DFT results

With PET-OMAD-S (machine-learned potential), we obtain for rhombohedral Pb₇STe₆ (space group R3̄m) an elastic modulus C44 of 41.23 GPa, a ν_VRH of 0.294, a longitudinal acoustic velocity (polycrystalline average) of 2.918 km s⁻¹, a polycrystalline transverse sound velocity of 1.577 km s⁻¹ and a Debye temperature from elastic constants of 164.7 K.

Calculations on tetragonal MgNb₂Si₂ (space group P4/mbm) with PET-OMat-S (machine-learned potential) yield an elastic modulus C44 of 111.5 GPa, a ν_VRH of 0.245, a longitudinal acoustic velocity (polycrystalline average) of 6.938 km s⁻¹, a polycrystalline transverse sound velocity of 4.034 km s⁻¹ and a Debye temperature from elastic constants of 526.5 K.

Calculations on Zr2FeZn3 (space group R-3m) with MACE-MPA-0 (machine-learned potential) yield an elastic modulus C44 of 63.99 GPa, a maximum zone-centre vibrational frequency of the computational cell of 265.1 cm-1, a ν_VRH of 0.301, a longitudinal acoustic velocity (polycrystalline average) of 4.828 km s⁻¹, a polycrystalline transverse sound velocity of 2.576 km s⁻¹ and a Debye temperature from elastic constants of 339.4 K.

Calculations on trigonal Cd₂Zn₂SSe₃ (space group P3m1) with Stillinger-Weber (force field) yield an elastic modulus C44 of 28.91 GPa, a ν_VRH of 0.276, a longitudinal acoustic velocity (polycrystalline average) of 4.529 km s⁻¹, a polycrystalline transverse sound velocity of 2.517 km s⁻¹ and a Debye temperature from elastic constants of 287.6 K.

With PET-OMat-S (machine-learned potential), we obtain for trigonal BaScMg₂In₂ (space group P3̄m1) an elastic modulus C44 of 16.78 GPa, a ν_VRH of 0.241, a longitudinal acoustic velocity (polycrystalline average) of 3.728 km s⁻¹, a polycrystalline transverse sound velocity of 2.178 km s⁻¹ and a Debye temperature from elastic constants of 233.1 K.

Calculations on tetragonal FeNiSi₂ (space group P4/mmm) with MACE-MPA-0 (machine-learned potential) yield an elastic modulus C44 of 94.44 GPa, a ν_VRH of 0.359, a longitudinal acoustic velocity (polycrystalline average) of 7.343 km s⁻¹, a polycrystalline transverse sound velocity of 3.442 km s⁻¹ and a Debye temperature from elastic constants of 525.2 K.

With DFT (PBEsol), we obtain for cubic TiRu₂In (space group Fm3̄m) an elastic modulus C44 of 93.26 GPa, a free-carrier plasma energy averaged over all directions of 4.088 eV, a mean ρ0 × λ over crystal directions of 9.939 10⁻¹⁶ Ω m², a ν_VRH of 0.338, a longitudinal acoustic velocity (polycrystalline average) of 5.630 km s⁻¹ and a polycrystalline transverse sound velocity of 2.787 km s⁻¹.

With PET-MAD-S 1.6 (machine-learned potential), we obtain for rhombohedral Sr₇CaAs₄ (space group R3m) an elastic modulus C44 of 13.35 GPa, a ν_VRH of 0.224, a longitudinal acoustic velocity (polycrystalline average) of 3.843 km s⁻¹, a polycrystalline transverse sound velocity of 2.292 km s⁻¹ and a Debye temperature from elastic constants of 215.4 K.

With SevenNet-l3i5 (machine-learned potential), we obtain for ScPd5P (space group P4/mmm) an elastic modulus C44 of 43.53 GPa, a ν_VRH of 0.347, a longitudinal acoustic velocity (polycrystalline average) of 4.846 km s⁻¹, a polycrystalline transverse sound velocity of 2.344 km s⁻¹ and a Debye temperature from elastic constants of 312.4 K.

With r2SCAN meta-GGA, we obtain for hexagonal CaRh₃SnGe (space group P6̄m2) an elastic modulus C44 of 73.90 GPa, a ν_VRH of 0.296, a longitudinal acoustic velocity (polycrystalline average) of 5.218 km s⁻¹, a polycrystalline transverse sound velocity of 2.811 km s⁻¹ and a Debye temperature from elastic constants of 353.5 K.

Calculations on tetragonal ScPd₂Zn (space group P4/mmm) with PET-OMat-S (machine-learned potential) yield an elastic modulus C44 of 29.10 GPa, a ν_VRH of 0.403, a longitudinal acoustic velocity (polycrystalline average) of 4.282 km s⁻¹, a polycrystalline transverse sound velocity of 1.723 km s⁻¹ and a Debye temperature from elastic constants of 229.4 K.

With DFT (PBEsol), we obtain for K2WO4 (space group Fd-3m) an elastic modulus C44 of 16.25 GPa, a ν_VRH of 0.288, a longitudinal acoustic velocity (polycrystalline average) of 4.024 km s⁻¹, a polycrystalline transverse sound velocity of 2.194 km s⁻¹ and a Debye temperature from elastic constants of 280.7 K.

With DFT (PBEsol), we obtain for trigonal MgZn₂As₂ (space group P3̄m1) an elastic modulus C44 of 24.03 GPa, a ν_VRH of 0.291, a longitudinal acoustic velocity (polycrystalline average) of 4.554 km s⁻¹, a polycrystalline transverse sound velocity of 2.473 km s⁻¹ and a Debye temperature from elastic constants of 309.3 K.

Calculations on tetragonal BaAuSi₂Ge (space group I4mm) with SevenNet-0 (machine-learned potential) yield an elastic modulus C44 of 14.82 GPa, a ν_VRH of 0.401, a longitudinal acoustic velocity (polycrystalline average) of 3.335 km s⁻¹, a polycrystalline transverse sound velocity of 1.355 km s⁻¹ and a Debye temperature from elastic constants of 162.9 K.

With MACE-MPA-0 (machine-learned potential), we obtain for MgLaAl2 (space group P4/mmm) an elastic modulus C44 of 47.06 GPa, a ν_VRH of 0.193, a longitudinal acoustic velocity (polycrystalline average) of 5.382 km s⁻¹, a polycrystalline transverse sound velocity of 3.321 km s⁻¹ and a Debye temperature from elastic constants of 380.5 K.

With SevenNet-l3i5 (machine-learned potential), we obtain for tetragonal Mg₄RhCu (space group P4/mmm) an elastic modulus C44 of 40.35 GPa, a ν_VRH of 0.347, a longitudinal acoustic velocity (polycrystalline average) of 4.696 km s⁻¹, a polycrystalline transverse sound velocity of 2.274 km s⁻¹ and a Debye temperature from elastic constants of 293.9 K.